Simulation summary

| crystal | space group | theory | birefringence Δn (λ = 248 nm, HSE06 bands) | HSE06 refractive index at 248 nm |
|---|---|---|---|---|
| MgZn3O4 | Cm, no. 8 | HSE | 0.022 | 1.90 |
| zircon (ZrSiO4) | - | HSE | 0.065 | 2.04 |
| MgCd3Te4 | Amm2, no. 38 | HSE | 0.078 | 3.45 |
| Cu2SiTe3 | Cmc21, no. 36 | HSE | 0.060 | 2.57 |